First-principles data

charge-neutral VV defect with three carbon atoms in side positions in 3C-SiC strained by (+0.8, +0.8, 0)% by PBE → E_ZPL 1.106 eV, Huang–Rhys parameter S 0.861, Stark dipole moment along z -5.17 D